DFT results

Crystal	Symmetry	System	Method	Remark	Result	experiment
Fe₃Ni	Fm3̄m	at 3 GPa	DFT (LDA)	-	DOS near E_F (about ±0.2 eV) 1.280 states/eV per atom; mean magnitude of the group velocity on the Fermi surface 1.918 10⁵ m/s; spin polarization P close to the Fermi level -58.06 %; largest local magnetic moment (spin contribution) 2.568 μB	-
bcc chromium metal	-	at 9 GPa	DFT (LDA)	-	DOS near E_F (about ±0.2 eV) 0.673 states/eV per atom; mean magnitude of the group velocity on the Fermi surface 5.762 10⁵ m/s; polarization-averaged intraband plasma energy 7.971 eV; ρ_0λ averaged over transport directions 5.171 10⁻¹⁶ Ω m²	-
Ni3Cu3Sn2	Amm2	-2.4% biaxial strain in the (100) plane	DFT (PBE)	-	DOS near E_F (about ±0.2 eV) 0.537 states/eV per atom; E_strained − E_unstrained 11.40 meV/atom; average in-plane stress (σ_xx + σ_yy)/2 (tensile > 0) -5.694 GPa	-
ordered PdGe₀.₄Si₀.₆	C2/m	at 6 GPa	DFT (PBEsol)	doubtful: the average over energy may be far from the value at the Fermi level itself, and can even change the other way	DOS near E_F (about ±0.2 eV) 0.322 states/eV per atom	-
GdAuIn	P-62m	-	DFT (r2SCAN)	doubtful	DOS near E_F (about ±0.2 eV) 0.369 states/eV per atom; spin polarization P close to the Fermi level -11.96 %	-
CdSbSnBr	Pmmn	+1.5% uniaxial strain along [010]	DFT (PBEsol)	-	DOS near E_F (about ±0.2 eV) 0.273 states/eV per atom; E_strained − E_unstrained 0.566 meV/atom; uniaxial tensile stress (negative in compression) 0.364 GPa	-
NaPd₃	I4/mmm	-	DFT (LDA)	-	DOS near E_F (about ±0.2 eV) 1.155 states/eV per atom; mean magnitude of the group velocity on the Fermi surface 2.142 10⁵ m/s	-
AgCu₂Sn	Pmn2₁	+1% biaxial strain in the (001) plane	DFT (PBEsol)	-	DOS near E_F (about ±0.2 eV) 0.285 states/eV per atom; average in-plane stress (σ_xx + σ_yy)/2 (tensile > 0) 1.681 GPa	-
MgCu₃S₃Se	Pm	-	DFT (PBE)	-	DOS near E_F (about ±0.2 eV) 0.781 states/eV per atom	-
Cr₄AlPbC₂	P6̄m2	on the lattice of Cr4AlGeC2	LAK	-	DOS near E_F (about ±0.2 eV) 0.430 states/eV per atom; spin polarization P close to the Fermi level -8.57 %; largest local magnetic moment (spin contribution) 2.025 μB	-
ordered SnSe₀.₅Te₁.₅	Pm	-	DFT (r2SCAN)	doubtful	DOS near E_F (about ±0.2 eV) 0.110 states/eV per atom	-
Zr₂GeO₃	P6̄m2	-	DFT (PBE)	-	DOS near E_F (about ±0.2 eV) 0.521 states/eV per atom	-
TiMo₃N₄	P6̄m2	-1.6% uniaxial strain along [11-20]	DFT (PBEsol)	-	DOS near E_F (about ±0.2 eV) 0.431 states/eV per atom; E_strained − E_unstrained 4.229 meV/atom; uniaxial tensile stress (negative in compression) -8.796 GPa	-
VAg3	Pm-3m	+0.5% uniaxial strain along [111]	DFT (LDA)	-	DOS near E_F (about ±0.2 eV) 0.774 states/eV per atom; mean magnitude of the group velocity on the Fermi surface 3.244 10⁵ m/s; spin polarization P close to the Fermi level 32.84 %; largest local magnetic moment (spin contribution) 2.625 μB	-
AgCuCo	I4mm	at 3 GPa	vdW-DF	-	DOS near E_F (about ±0.2 eV) 1.006 states/eV per atom; mean magnitude of the group velocity on the Fermi surface 2.897 10⁵ m/s; spin polarization P close to the Fermi level -71.62 %; largest local magnetic moment (spin contribution) 1.684 μB	-
vanadium(IV) selenide	-	freestanding sheet, +1% biaxial strain in its plane	DFT (PBE)	not the ground state	DOS near E_F (about ±0.2 eV) 0.483 states/eV per atom; spin polarization P close to the Fermi level -8.10 %; largest local magnetic moment (spin contribution) 0.759 μB; E_strained − E_unstrained 1.355 meV/atom; average in-plane stress (tensile positive) 0.718 N/m	-
CdBi2O6	C2/m	-	DFT (PBEsol)	doubtful	DOS near E_F (about ±0.2 eV) 0.060 states/eV per atom	-
PbSiCSn	Pmm2	-	rev-vdW-DF2	-	DOS near E_F (about ±0.2 eV) 0.297 states/eV per atom	-
MnFe₇	Cmmm	+1% biaxial strain in the (010) plane, other dimensions held	LDA (VWN)	-	DOS near E_F (about ±0.2 eV) 1.080 states/eV per atom; spin polarization P close to the Fermi level 43.05 %; largest local magnetic moment (spin contribution) 2.162 μB	-
LuS2	P4/nmm	-	r²SCAN+D4	-	DOS near E_F (about ±0.2 eV) 0.127 states/eV per atom	-
HfZr	P-6m2	at 3 GPa	DFT (PBE)	-	DOS near E_F (about ±0.2 eV) 0.896 states/eV per atom; mean magnitude of the group velocity on the Fermi surface 3.096 10⁵ m/s	-
ordered Hf₀.₅Zr₀.₂₅Ti₀.₂₅Si	Pm	+2.25% shear strain between [010] and [001]	DFT (PBEsol)	-	DOS near E_F (about ±0.2 eV) 0.263 states/eV per atom; E_strained − E_unstrained 4.018 meV/atom; tangential stress 3.496 GPa	-
NiTi2	Fm-3m	-	vdW-DF-C09	-	DOS near E_F (about ±0.2 eV) 1.730 states/eV per atom	-
PtAu	R-3m	-1.6% biaxial strain in the (0001) plane	DFT (r2SCAN)	-	DOS near E_F (about ±0.2 eV) 0.459 states/eV per atom; mean magnitude of the group velocity on the Fermi surface 7.811 10⁵ m/s	-
PdNiGe₄	R3̄m	-	LAK	-	DOS near E_F (about ±0.2 eV) 0.346 states/eV per atom	-
ordered CdSe₀.₅Te₀.₅	R3̄m	-	DFT (PBE)	-	DOS near E_F (about ±0.2 eV) 0.324 states/eV per atom; mean magnitude of the group velocity on the Fermi surface 4.356 10⁵ m/s	-
hexagonal close-packed osmium	-	-	DFT (r2SCAN)	-	DOS near E_F (about ±0.2 eV) 0.561 states/eV per atom; mean magnitude of the group velocity on the Fermi surface 8.152 10⁵ m/s; temperature of fusion (T_fus) 3133 K	melting point = 3318 K (hexagonal)
TaNBr	Cmmm	at 8 GPa	DFT (PBEsol)	-	DOS near E_F (about ±0.2 eV) 0.383 states/eV per atom	-
CeTi₂Ge₂Sb	P4mm	-	DFT (PBE)	doubtful	DOS near E_F (about ±0.2 eV) 1.991 states/eV per atom	-
TaW₂CN₂	P3m1	-	DFT (PBE)	-	DOS near E_F (about ±0.2 eV) 0.338 states/eV per atom	-
SnZnTe2	P4mm	-	LDA (VWN)	-	DOS near E_F (about ±0.2 eV) 0.411 states/eV per atom; mean magnitude of the group velocity on the Fermi surface 5.957 10⁵ m/s	-
SrPdGa₃	Cmcm	+1% uniaxial strain along [100]	DFT (LDA)	-	DOS near E_F (about ±0.2 eV) 0.314 states/eV per atom	-